We ran transition-state theory on optB88-vdW//r²SCAN+rVV10 on the reaction F* + RuO4 → RuO4F* (bound by one of its O in the place of that F) on a-Al₂O₃ (F coverage: 7.2 nm⁻²) (1.11 nm² cell, gas at 10 Pa) (remark: r2SCAN+rVV10 missed its lab check on sticking probabilities; one patch of a glass that a learned potential made; the slab has a lower form) and found that its Arrhenius activation energy of the reaction from the adsorbed state (250 °C) is 1.04 eV, its log10 of the rate constant of the reaction from the adsorbed state in s⁻¹ (250 °C) is 2.1, its log10 of the reverse rate constant in s⁻¹ (250 °C) is 10.0 and its log10 of the forward rate per site in s⁻¹, ignoring the reverse reaction (250 °C) is -2.1. When the reaction Ru(tmm)(CO)3 → C7H5O3Ru* + H* (by C-H scission; Ru(tmm)(CO)3 = tricarbonyl(trimethylenemethane)ruthenium) at a full inhibitor layer of ethanol (bound by EtOH → C2H5O* + ½ H2; 4.2 per nm²), less one molecule per cell, on Pt(111) (clean surface) (1.67 nm² cell, gas at 10 Pa) is calculated with transition-state theory on optB88-vdW//r²SCAN+rVV10 (remark: not checked against measurements; assumes that the H is carried off; with estimated vibrations), the log10 of the net rate per site in s⁻¹, ignoring competing reactions (150 °C) is -8.8, the log10 of the net rate per site in s⁻¹, ignoring competing reactions (250 °C) is -7.5 and the log10 of the net rate per site in s⁻¹, ignoring competing reactions (350 °C) is -6.6. When a defect pair of a single vacancy and the Li interstitial in silicon-I (net spin 3 μB at charge 0 and 2 μB at charge -1) is calculated with HSE06 (remark: the spin is unsure; such values missed their lab check), the emission width at 0 K (hole capture at charge -1) is 0.13 eV. When the ε-TaN(101̄1) surface reaction Ta(NH₂)I(ad) + H(ad) → Ta(NH₂)(ad) + HI(ad) (N termination) is calculated with RPBE//rev-vdW-DF2 (remark: this method puts whole depositions too far uphill), the reaction energy (each species adsorbed separately) is 2.73 eV. We ran PBEsol on phosphorus at the coherent interface between Rh(111) and Ru(0001) (one solute atom per 0.75 nm², matched at 1:1 surface cells, rotated by 0°, Ru strained by -0.6% and -0.6%) (remark: the same calculation in r2SCAN missed its lab check; an idealized interface, with no sites tried inside the Ru; the conductor would break within itself first) and found that its Rice-Wang change in the work of separation per solute atom (negative if embrittling) (solute on the Rh fracture surface) is -1.69 eV. We ran r²SCAN-D4//ωB97X-D3(BJ) on gaseous C2H5Br (name: bromoethane) (remark: this method's mean absolute error is over its lab check's limit) and found that its vertical ionization energy is 10.11 eV. We ran r²SCAN+rVV10 on polar orthorhombic ZrO₂ (space group Pca2_1) with 6.25% of the cations replaced by Al and 6.25% by Ta (stress-free, one quasi-random Zr28Al2Ta2O64 cell, lowest unconstrained path found for polarization reversal in 32 formula units) (remark: the saddle is unconfirmed) and found that its volume per cation site (at the transition state) is 33.73 Å³ and its calculated band gap (at the transition state) is 4.31 eV. When the reaction O-H* + HfCl4 → O-HfCl3* + HCl (first ligand exchange) on hydroxylated monoclinic ZrO2(-111), with 2.3 terminal OH, 2.3 bridging OH and 2.3 H2O per nm² (1.33 nm² cell) is calculated with transition-state theory on RPBE//r²SCAN+rVV10 (remark: r2SCAN+rVV10 missed its lab check on barriers; a higher saddle may lie on the way; a lower path may exist; other bonds change too), the log10 of the rate constant of crossing the barrier in s⁻¹ (from the adsorbed state, 100 °C) is 3.7, the log10 of the rate constant of crossing the barrier in s⁻¹ (from the adsorbed state, 200 °C) is 5.7, the log10 of the rate constant of crossing the barrier in s⁻¹ (from the adsorbed state, 300 °C) is 7.0 and the log10 of the rate constant of crossing the barrier in s⁻¹ (from the adsorbed state, 400 °C) is 7.9.